ZnRh$_{2}$La$_{2}$, (001) thin film, ~12 Å thick, indexed on the ordered crystal's axes
functional: optPBE-vdW
calculated band-gap energy: 0.00 eV